compound  space group  case  theory  mean radial displacement of the defect's first coordination shell (positive outward) [Å]  largest host-atom relaxation distance [Å]
ZrTiN  Cmmm  neutral titanium monovacancy, 24-site supercell  DFT (PBEsol)  0.062  0.155
Sb2Te3  Immm  neutral tellurium monovacancy (site 1 of 4), 30-site supercell  DFT (PBEsol)  -0.720  1.583
KNa2AuO2  Pnnm  neutral potassium monovacancy, 24-site supercell  DFT (PBE)  0.141  0.155
TaNbO5  Pmc21  neutral tantalum monovacancy, 28-site supercell  DFT (PBEsol)  0.098  0.545
In2GaP3  I-4m2  neutral gallium antisite on the indium site, -1% biaxial epitaxial strain on (001) (ordered-phase indexing), 30-atom simulation cell  DFT (PBEsol)  -0.142  0.153
Li4Na2HgPb  P4/mmm  neutral Hg vacancy, 32-atom cell  DFT (r2SCAN)  0.066  0.108
PbF2  R-3m  neutral Pb vacancy, under -3% of biaxial strain in the (111) plane, 24-atom cell  DFT (PBEsol)  0.389  0.408
HfZr3C4  Pm-3m  neutral C vacancy (next to 2 Hf and 4 Zr), 32-atom cell  DFT (r2SCAN)  0.084  0.099